Calculated properties

| Compound | Space group | Functional | Remark | Net magnetic moment [μB/atom] |
|---|---|---|---|---|
| TiAl3-type NbGa3 | - | r²SCAN+rVV10 | - | 0.0 |
| Li4TiSe4 (lithium titanium selenide) | Pnma | r²SCAN+rVV10 | - | 0.0 |
| CaSnAs (calcium tin arsenide) | P4/nmm | GGA-PBEsol | - | 0.0 |
| Cu13Ta6Nb6O36 (copper tantalum niobium oxide) | C2/m | r²SCAN | the magnetic order is undecided | 0.0 |
| Sn2SbAs | R-3m | r²SCAN+rVV10 | - | 0.0 |
| NiIrSi4 | I41/amd | r²SCAN | - | 0.0 |
| CsTi2W8Si20N40 | Pm | r²SCAN | - | 0.0 |
| Ba15V32Sb2O83(SeO3)15 | Pm | r²SCAN | - | 0.0 |
| Ca-Cu-Au compound CaCuAu | Pnma | r²SCAN | - | 0.0 |
| Re3CO | P-3m1 | r²SCAN | - | 0.0 |
| RbK6Li5Ba5Zn6GeF36 | Cm | r²SCAN | - | 0.0 |
| CsScO2 (cesium scandium oxide) | R-3m | r²SCAN | - | 0.0 |
| Ti-Ru-Pd compound Ti3Ru2Pd2 | I4/mmm | r²SCAN | - | 0.0 |
| Zr-Ti-Co compound ZrTiCo4 | F-43m | r²SCAN | - | 0.7 |
| NaLiO | Pnma | r²SCAN | - | 0.0 |
| Zr3Re10N20 (zirconium rhenium nitride) | Pmma | r²SCAN | - | 0.0 |